Simulation summary

molybdenite (MoS2) in P6_3/mmc, Er atom occupying a Mo lattice site, with the pure elements as reservoirs
functional: r2SCAN+rVV10 with HSE06 band edges
remark: the guest's 4f shell is frozen; not checked against measurements
energy of defect formation with the Fermi level at the gap centre: 0.17 eV
energetically most favorable charge state, Fermi level halfway between VBM and CBM: -1 e

anatase (TiO2), B atom occupying an O lattice site, with the pure elements as reservoirs
functional: r2SCAN with HSE06 band edges
remark: an unsure finite-size correction; not checked against measurements
energy of defect formation with the Fermi level at the gap centre: -3.33 eV
energetically most favorable charge state, Fermi level halfway between VBM and CBM: 5 e

cubic TiSrO3 in Pm-3m, Cr atom occupying a Sr lattice site, with the pure elements as reservoirs
functional: HSE06
remark: a hybrid suits this metal reservoir poorly; not checked against measurements
energy of defect formation with the Fermi level at the gap centre: 2.66 eV
energetically most favorable charge state, Fermi level halfway between VBM and CBM: 1 e
formation energy in the +3 charge state with the Fermi level at the valence band maximum: -1.12 eV
formation energy in the +1 charge state with the Fermi level at the valence band maximum: 0.99 eV
formation energy in the 0 charge state with the Fermi level at the valence band maximum: 3.93 eV

sinoite (Si2ON2), Ni atom occupying a Si lattice site, with the pure elements as reservoirs
functional: rev-vdW-DF2 with HSE06 band edges
remark: not checked against measurements
energy of defect formation with the Fermi level at the gap centre: 5.68 eV
energetically most favorable charge state, Fermi level halfway between VBM and CBM: -1 e